DFT results

At the SevenNet-0 (machine-learned potential) level, a (10-11)-oriented surface of V-Fe compound V6Fe7 [No. 166] (t_film = 11.8 Å) shows a surface energy γ of 2.5 J m⁻².
At the GGA-PBEsol level, a (11-20)-oriented surface of Ir-Co-Pt compound Ir2CoPt [No. 160] (t_film = 4.0 Å) shows a surface energy γ of 2.9 J m⁻².
At the r²SCAN+SOC level, the (11-20) surface of Y2C electride [R-3m] (10.7 Å film) (remark: doubtful: it includes the strain energy of another functional's geometry) shows a surface energy γ of 1.4 J m⁻².
According to r²SCAN, a (001)-oriented surface of lanthanum gallium telluride (La2GaTe) [No. 63] (t_film = 17.4 Å) has a surface energy γ of 0.9 J m⁻².
According to GGA-PBEsol, a (010)-oriented surface of Ca-Pd-Sn compound Ca3Pd4Sn2 [No. 12] (t_film = 9.0 Å) has a surface energy γ of 1.1 J m⁻².
According to r²SCAN+D3(BJ), a (101)-oriented surface of Ag-Sn compound AgSn [No. 87] (t_film = 8.9 Å) (remark: doubtful: it includes the strain energy of another functional's geometry) has a surface energy γ of 0.7 J m⁻².
According to HSE, the (11-20) surface of BaNiGa2 [R-3m] (8.3 Å film) (remark: doubtful: it includes the strain energy of another functional's geometry) has a surface energy γ of 0.8 J m⁻².
According to r²SCAN, a (110)-oriented surface of Ca-Ag-Ga compound CaAgGa4 [No. 12] (t_film = 15.3 Å) has a surface energy γ of 0.8 J m⁻².
According to r²SCAN+SOC, a (110)-oriented surface of Ti-Pt-Au compound TiPtAu [No. 107] (t_film = 7.1 Å) (remark: doubtful: it includes the strain energy of another functional's geometry) has a surface energy γ of 1.5 J m⁻².
According to GGA-PBEsol, the (100) surface of Ba3In2Ge2 [Immm] (4.5 Å film) has a surface energy γ of 0.6 J m⁻².
At the DFT-LDA level, a (10-10)-oriented surface of copper silicide (Cu5Si) [No. 189] (t_film = 11.4 Å) (remark: doubtful: it includes the strain energy of another functional's geometry) shows a surface energy γ of 1.9 J m⁻².
According to SevenNet-l3i5 (machine-learned potential), the (100) surface of DyCu2Si2 [I4/mmm] (7.8 Å film) has a surface energy γ of 1.5 J m⁻².